Computed values

| Crystal | Symmetry | Case | Theory | Theoretical energy band gap [eV] |
|---|---|---|---|---|
| TlAlPAs | Cm | - | evGW@r2SCAN | 1.0 |
| AgRhS2 | P-3m1 | keeping the NaRhS2 lattice | r2SCANh | 1.0 |
| Ba2CN2Cl2 | C2/m | keeping the Sr2CN2Cl2 lattice | TPSSh | 5.2 |
| NaTaF6 (sodium hexafluorotantalate) | Fm-3m | - | TM | 6.4 |
| NbWTiC3 | Cm | - | DFT-HSE06 | 0.0 |
| Ti6InBi | P-6m2 | - | HISS | 0.0 |
| dolomite-type SrMgC2O6 | - | biaxial ε∥ = -2%, (0001) plane | DFT-HSE06 | 7.1 |
| InAl2N3 | P-3m1 | uniaxial strain ε = +3% along [1-100] | B3LYP | 3.9 |
| W5Mo4 | I4/mmm | biaxial ε∥ = -3%, (100) plane | r2SCAN+D3(BJ)-ATM+SOC | 0.0 |
| CdZnTe2 | Pmc2_1 | shear strain of +3% between the [100] and [001] directions | DFT-HSE06 | 1.8 |
| MgInGaHfO6 | R3 | - | RS-DDH | 5.4 |
| Ag2CdZrSe2Te2 | Fmm2 | - | DFT-HSE06 | 1.3 |
| AgNCO | P2_1/m | (001) biaxial strain, ε∥ = +2%, ε⊥ = 0 | HISS | 5.1 |
| Ru2Ge | P-62m | - | DFT (LDA) | 0.0 |
| Lu2HfO5 | C2/c | - | HLE16 | 5.0 |
| Ba6NaCd2In3 | Immm | - | HISS+SOC | 0.0 |
| BaSrLa2F10 | C2 | - | HISS+SOC | 10.2 |
| Li2TiI6 | R-3 | keeping the Li2HfI6 lattice | rev-vdW-DF2 | 0.9 |
| NaCaLuH6 | P-6 | - | DFT-HSE06 | 4.2 |
| Pb2SnSTe2 | P3m1 | - | DFT-HSE06 | 0.7 |
| YAlO3 (yttrium orthoaluminate) | Imma | - | r2SCAN+D3(BJ)-ATM | 5.0 |
| YCuMnGe2 | I-4m2 | uniaxial strain ε = +0.75% along [110] | r2SCAN+rVV10 | 0.0 |
| Cs3NaAu2AsP | Pm | - | r2SCAN+D3(BJ) | 0.5 |
| PbNbNO2 | I4cm | - | BLYP | 1.0 |